{"formula": "SnGeS2", "sg": "Cm", "xc": "the Wannier-Mott model (on r2SCAN's masses and permittivity)", "binding energy of the exciton by the Wannier-Mott model [eV]": 0.026, "radius of the exciton by the Wannier-Mott model [Å]": 25.2}